Task: estimate the DFT-PBEsol result for Ta4Mo2RuCo in R-3m (+2% biaxial strain in the (0001) plane, other dimensions held).
Answer: density of states within about 0.2 eV of the Fermi level 0.458 states/eV per atom, spin polarisation near the Fermi level 45.30 %, largest spin moment on one atom 1.095 μB, energy relative to the unstrained cell 20.27 meV/atom and mean in-plane stress, positive in tension 10.30 GPa

Q: What does DFT (LDA) give for SnReS$_4$ in No. 10 (at 2 GPa) (remark: doubtful: the average over energy may be far from the value at the Fermi level itself, and can even change the other way)?
A: The density of states within about 0.2 eV of the Fermi level is 0.617 states/eV per atom.

Task: estimate the DFT (LDA) result for MnFeCo$_3$Ni$_3$ in No. 99.
Answer: density of states within about 0.2 eV of the Fermi level 1.257 states/eV per atom, spin polarisation near the Fermi level -9.90 % and largest spin moment on one atom 2.772 μB

Task: estimate the DFT-PBEsol result for WMo in No. 40 (+3.6% biaxial strain in the (010) plane, other dimensions held).
Answer: density of states within about 0.2 eV of the Fermi level 0.515 states/eV per atom, energy relative to the unstrained cell 76.57 meV/atom and mean in-plane stress, positive in tension 20.16 GPa